Simulation summary

hexagonal C2TaV (#187) by MS2 → theoretical band gap 0.00 eV
orthorhombic HO2Y (#62) by DFT-PBE → theoretical band gap 5.06 eV
rhombohedral ordered Si0.5Ge0.3Sn0.2 (#160), uniaxially strained by +2.4% along [0001], zero transverse strain by optB86b-vdW → theoretical band gap 0.00 eV
rhombohedral ClLi4P (#166), under biaxial strain of -4.5% in the (0001) plane by GW (G0W0 from PBE) → theoretical band gap 1.76 eV